## hafnium(IV) carbide (Fm-3m), interstitial manganese (Mn_i) diffusion
r2SCAN results
net Bader charge of the Mn atom in the transition state: 0.40 e
μ(Mn) at the transition state: 2.19 Bohr magnetons
saddle-point relaxation volume: 19.3 Å3
shortest Mn-C interatomic distance at the saddle point: 1.85 Å
shortest Mn-Hf interatomic distance at the saddle point: 2.17 Å

## Mo3Si (Pm-3n), Mn migration by the vacancy mechanism, on Mo's site, paired with a vacancy of Mo
r2SCAN results
net Bader charge of the Mn atom in the transition state: 0.15 e
μ(Mn) at the transition state: 2.43 Bohr magnetons
saddle-point relaxation volume: -5.9 Å3
shortest Mn-Mo interatomic distance at the saddle point: 2.41 Å
shortest Mn-Si interatomic distance at the saddle point: 2.51 Å